InSeTe₂ (1 0 0) surface [P2₁/m, no. 11], TeSe-terminated, with Te beneath by r2SCAN+rVV10 -> γ_surf 0.35 J/m2
Sr2ZnBiP [P21/m], C on P's site by r2SCAN+rVV10 with HSE06 band edges -> number of unpaired electrons (q = 0) 1, number of unpaired electrons (q = -1) 0.00
La4AsS3 [I4/mmm], (101) surface, ending in half a plane of LaS over LaS and LaAs by r2SCAN+rVV10 -> Δz of surface S (positive away from the slab center) 0.04 angstrom, Δz of surface La (positive away from the slab center) -0.17 angstrom
Ca3Si8P14 [P21/c] by r2SCAN -> energy above the ground-state hull 0.0 meV per atom, cohesive energy (E_coh) 4.13 eV atom⁻¹, theoretical density 2.51 g cm⁻³
α-spodumene (AlLiO₆Si₂), lithium-on-aluminum antisite defect (Li_Al), Δμ at the growth limit of lowest defect ΔH_f by r2SCAN with HSE06 band edges (remark: further charges may be stable) -> defect formation energy with E_F halfway between the VBM and CBM 0.12 eV
monoclinic O₂Zr, hafnium–lanthanum complex (Hf_Zr–La_Zr) by PBE0 (remark: the host may rearrange around La_Zr(+2)) -> binding energy (energy cost of separating the pair) for (Hf_Zr-La_Zr)²⁺ from Hf_Zr⁰ + La_Zr²⁺ 0.02 eV
C₃NTi₄ (1 0 0) surface [Pm-3m, no. 221], Ti₂CN-terminated, with Ti₂C₂ beneath by r2SCAN -> work function 3.61 eV
Au₂BaSe₂ (1 0 3) surface [I4₁/amd, no. 141], terminated by half a layer of Au, with Se beneath by r2SCAN+rVV10 -> γ_surf 0.46 J/m2